[r2SCAN+U] FeMgF6 [C2, #5]: E_f = -2.67 eV atom⁻¹
[r2SCAN+rVV10] Sc2S3-type Lu2Se3: E_f = -2.10 eV atom⁻¹
[r2SCAN meta-GGA] NbFeMn2O6 [R3, #146]: E_f = -2.25 eV atom⁻¹
[r2SCAN meta-GGA] Ga4Ti2Lu [I4/mmm, #139]: compression modulus = 106 GPa
[r2SCAN+U fit to orders] UMnSr2O6 [R-3, #148]: magnon bandwidth from energy mapping = 9 meV, Curie-Weiss temperature from energy mapping = 44 K
[HSE06 hybrid DFT] BaAgSF [P4/nmm, #129]: calculated band gap E_g = 2.52 eV
[r2SCAN meta-GGA] BiCo2Te [P-6m2, #187]: crystal density = 9.74 g/cm^3, cohesive energy = 3.40 eV atom⁻¹, Fermi-level density of states = 0.499 per eV per atom
[r2SCAN meta-GGA] Ta4Co5Si3 [C2/m]: crystal density = 12.09 g/cm^3, energy above the convex hull of competing phases = 54 meV/atom, cohesive energy = 6.28 eV atom⁻¹, Fermi-level density of states = 0.74 per eV per atom
[HSE06 hybrid DFT] RhBa3H5 [I4/mcm, #140]: calculated smallest valence-to-conduction band separation at the same k-point = 0.65 eV
[r2SCAN+rVV10] YbRbF3 [Pm-3m, #221]: E_f = -3.60 eV atom⁻¹
[r2SCAN meta-GGA] AgLaOS [P4/nmm, #129]: E_f = -2.23 eV atom⁻¹
[DFT (PBE)] anti-CdI2-type Ti2O [P-3m1, #164]: crystal density = 5.02 g/cm^3, energy above the convex hull of competing phases = -17 meV/atom, cohesive energy = 6.36 eV atom⁻¹, Fermi-level density of states = 0.34 per eV per atom [experimental value: density = 5 g/cm³ (hexagonal, X-ray density)]
[r2SCAN meta-GGA] PrNiTeO6 [Pna21]: E_f = -1.81 eV atom⁻¹
[r2SCAN meta-GGA] OsReMo [Ama2, #40]: net magnetic moment μ = 0.00 μB per atom
[r2SCAN+U] VBaO3 [P21/m, #11]: cell volume per atom = 15.4 Å^3/atom
[r2SCAN+U] FeCuSmBaO5 [P4mm, #99]: E_f = -2.47 eV atom⁻¹
[r2SCAN meta-GGA] Na3AlH6 [Fm-3m]: compression modulus = 32 GPa
[r2SCAN+rVV10] YTl5S4 [P2/m, #10]: E_f = -0.91 eV atom⁻¹
[r2SCAN+DMFT on the frontier bands at 600 K, paramagnetic] CrBaTeO6 [Cc, #9], bands: r2scan, kelvin: 600: E_g from paramagnetic frontier-band DMFT = 2.8 eV, screened local moment along a single axis in paramagnetic frontier-band DMFT = 2 μB
[r2SCAN+rVV10] Mg3PoSe2 [Imm2]: net magnetic moment μ = 0.00 μB per atom
[r2SCAN meta-GGA] ZnNH [Pmn21]: crystal density = 3.98 g/cm^3, energy above the convex hull of competing phases = 39 meV/atom
[DFT (PBE)] YFe5 [P6/mmm]: net magnetic moment μ = 1.60 μB per atom
[DFT (PBE)] CsTl2MnS4 [Amm2]: crystal density = 4.81 g/cm^3, cohesive energy = 3.19 eV atom⁻¹, Fermi-level density of states = 0.07 per eV per atom
[r2SCAN+rVV10] BiYSe3 [R3m, #160]: crystal density = 6.22 g/cm^3, energy above the convex hull of competing phases = 36 meV/atom, cohesive energy = 4.28 eV atom⁻¹